Computed values

compound	space group	case	method	remark	result
NaSrSn₂O₆	Cmmm	-	DFT-r2SCAN	-	mean density of states in a window of roughly ±0.2 eV centred on EF 0.579 states/eV per atom
FeCoB₂	Amm2	+4.5% shear strain between [001] and [100]	revPBE	-	mean density of states in a window of roughly ±0.2 eV centred on EF 0.611 states/eV per atom; average Fermi velocity 2.136 10⁵ m/s; spin polarization ratio near the Fermi energy -33.19 %; largest local magnetic moment (spin contribution) 1.032 μB
AuSn	R-3m	-	PBE+D3	-	mean density of states in a window of roughly ±0.2 eV centred on EF 0.415 states/eV per atom; average Fermi velocity 13.39 10⁵ m/s; structural energy difference relative to the P63/mmc form -19.65 meV/atom
D023 hafnium trialuminide	-	+2% uniaxial strain along [001]	DFT-r2SCAN	-	mean density of states in a window of roughly ±0.2 eV centred on EF 0.246 states/eV per atom
TaW₂MoP₄	Amm2	-	PW91	-	mean density of states in a window of roughly ±0.2 eV centred on EF 0.389 states/eV per atom
Zn₃PAs	Cmme	at 4 GPa	DFT-r2SCAN	-	mean density of states in a window of roughly ±0.2 eV centred on EF 0.118 states/eV per atom
MAX-phase V₂GaN	-	+2% uniaxial strain along [0001], other dimensions held	r²SCAN+rVV10	-	mean density of states in a window of roughly ±0.2 eV centred on EF 0.763 states/eV per atom
ZrMoTe₄	P2/m	-	revPBE	-	mean density of states in a window of roughly ±0.2 eV centred on EF 0.696 states/eV per atom
Pd₂AgLi	Fm-3m	on the lattice of Pd2AgCu	DFT (LDA)	doubtful	mean density of states in a window of roughly ±0.2 eV centred on EF 0.356 states/eV per atom
Cd2BiCl	R3m	-	r²SCAN+D3(BJ)	-	mean density of states in a window of roughly ±0.2 eV centred on EF 0.182 states/eV per atom; average Fermi velocity 3.811 10⁵ m/s
K₆CSe	P-6m2	-	DFT-r2SCAN	doubtful	mean density of states in a window of roughly ±0.2 eV centred on EF 0.394 states/eV per atom
rock-salt tin antimonide	Fm-3m	+2% uniaxial strain along [111], other dimensions held	WC	doubtful: the k-mesh, or the interpolation on it, may be too coarse	mean density of states in a window of roughly ±0.2 eV centred on EF 0.499 states/eV per atom; average Fermi velocity 12.82 10⁵ m/s
PtHgPb4	I422	-	rSCAN	-	mean density of states in a window of roughly ±0.2 eV centred on EF 0.381 states/eV per atom
Fe₅Mo₃	Im-3m	-	DFT-PBE	-	mean density of states in a window of roughly ±0.2 eV centred on EF 1.096 states/eV per atom; spin polarization ratio near the Fermi energy 45.02 %; largest local magnetic moment (spin contribution) 2.477 μB
ordered Ta₀.₅Nb₀.₅Co₃	P4/mmm	-	DFT (LDA)	-	mean density of states in a window of roughly ±0.2 eV centred on EF 1.044 states/eV per atom
HfMoN₂	P-6m2	-	DFT-r2SCAN	-	mean density of states in a window of roughly ±0.2 eV centred on EF 0.384 states/eV per atom; average Fermi velocity 4.603 10⁵ m/s